Crystal  Case  Method  Remark  Result
amorphous Ga2O3  Ga atom (bonded to 4 O; 3.23 Å from the defect) at an O vacancy with one H 3.0 Å away (charge -1; as H on metal; the missing O was bonded to 3 Ga; the metals nearest to the vacant site are Ga at 1.5 Å, Ga at 1.8 Å, Ga at 2.3 Å, Ga at 3.2 Å and Ga at 3.5 Å)  HSE06 on r2SCAN geometries  such values missed their lab check; a learned potential made the glass; metals trap two of the electrons  ⁷¹Ga quadrupole coupling constant (C_Q) -19.0 MHz
amorphous Ga-Zn-O with Ga:Zn = 2:1  Ga atom (bonded to 5 O; 3.54 Å from the defect) at interstitial H (charge -1; as H on metal; nearest metals Ga at 1.6 Å, Ga at 3.3 Å, Ga at 3.4 Å, Ga at 3.5 Å and Ga at 3.5 Å)  LAK on r2SCAN geometries  such values missed their lab check; a learned potential made the glass; usually not the lowest form at this charge  ⁷¹Ga quadrupole coupling constant (C_Q) -17.6 MHz
amorphous In-Ga-Zn oxide (In:Ga:Zn = 1:2:1)  Ga atom (bonded to 5 O at 1.82 to 2.28 Å), defect-free, quenched sample 6  r2SCAN  such values missed their lab check; a learned potential made the glass; the sign means little, as η is near 1  ⁷¹Ga quadrupole coupling constant (C_Q) 26.0 MHz; EFG asymmetry parameter η 0.98
amorphous Ga-Zn oxide (Ga:Zn = 5:1)  Ga atom (bonded to 5 O; 3.52 Å from the defect) at an O vacancy with one H 2.9 Å away (charge -1; as H on metal; the missing O was bonded to 3 Ga; the metals nearest to the vacant site are Ga at 1.6 Å, Ga at 1.6 Å, Ga at 2.1 Å, Ga at 3.4 Å and Ga at 3.4 Å)  r2SCAN  such values missed their lab check; a learned potential made the glass; metals trap two of the electrons  ⁷¹Ga quadrupole coupling constant (C_Q) -8.4 MHz; EFG asymmetry parameter η 0.78
amorphous Ga-Zn-O with Ga:Zn = 1:1  Ga atom (bonded to 4 O; to 5 O without the defect; 1.97 Å from the defect) at an O vacancy (charge +2; the missing O was bonded to 2 Ga and 1 Zn; nearest metals Ga at 1.6 Å, Ga at 2.0 Å, Zn at 2.0 Å, Zn at 3.0 Å and Zn at 3.4 Å)  HSE06 on r2SCAN geometries  such values missed their lab check; a learned potential made the glass; includes a lasting rearrangement of the glass  ⁷¹Ga quadrupole coupling constant (C_Q) -13.7 MHz
amorphous In-Ga-O with In:Ga = 1:5  Ga atom (bonded to 5 O at 1.85 to 2.04 Å), defect-free, melt-quenched sample 3  r2SCAN  such values missed their lab check; a learned potential made the glass  ⁷¹Ga quadrupole coupling constant (C_Q) 12.1 MHz; EFG asymmetry parameter η 0.89
In-Ga-Zn oxide (amorphous, 1:4:1 metal atomic ratio)  Ga atom (bonded to 4 O; 2.67 Å from the defect) at interstitial H (charge +1; as a hydroxyl; nearest metals Zn at 2.5 Å, Ga at 2.5 Å, Ga at 2.6 Å, Zn at 2.6 Å and Ga at 2.7 Å)  r2SCAN  such values missed their lab check; a learned potential made the glass  ⁷¹Ga quadrupole coupling constant (C_Q) 7.2 MHz; EFG asymmetry parameter η 0.61